{"compound": "La2Ni4Sn3Ge", "space_group": "P-4m2, No. 115", "method": "r2SCAN meta-GGA", "EFG tensor eigenvalue Vzz for La [×10²¹ V/m²]": 2.66, "asymmetry parameter of the electric field gradient at La": 0.45, "La NQCC (absolute value) [MHz]": 13.3, "highest nuclear quadrupole resonance frequency of lanthanum [MHz]": 2.78, "EFG tensor eigenvalue Vzz for Ge [×10²¹ V/m²]": -8.45, "asymmetry parameter of the electric field gradient at Ge": 0.00}